Computed values

| Crystal | Symmetry | Case | Functional | Remark | Substitutional energy [eV] |
|---|---|---|---|---|---|
| Ge₃AsP₂ | C2/m | antimony incorporated on the germanium sublattice (Sb_Ge) (next to 1 Ge and 3 P), site fraction 1/18 | rVV10 | doubtful | 1.05 |
| Ti6NbBi | Amm2 | Sb substituting for Bi, 1 in 4 | DFT-r2SCAN | - | -0.97 |
| Ti₃B₂ | P4/mbm | vanadium incorporated on the titanium sublattice (12-fold site), site fraction 1/18 | MACE-MPA-0 (machine-learned potential) | - | -0.27 |
| Ga2AsSb | P1 | Sn substituting for As (site 2 of 2), 1 in 8 | r²SCAN+D3(BJ)-ATM | - | 1.37 |